First-principles data

amorphous InGaZnO4, Ga atom (neighbours O at 1.79, 1.85, 1.86 and 1.89 Å; nearest metal Zn at 2.83 Å; 3.77 Å from the defect) at interstitial H (charge +1; as a hydroxyl; nearest metals Ga at 2.4 Å, Zn at 2.4 Å, Zn at 2.5 Å, Zn at 2.8 Å and Ga at 2.9 Å) / r2SCAN meta-GGA (remark: not checked against measurements; a learned potential made the glass; without the cell's charged background, about 0.2 eV higher per unit of positive charge; with the core hole its sign may differ) / Ga 1s binding energy shift without final-state effects, relative to the Ga average in the defect-free film: 0.38 eV / defect-induced initial-state shift in the Ga 1s binding energy of the same atom: 0.26 eV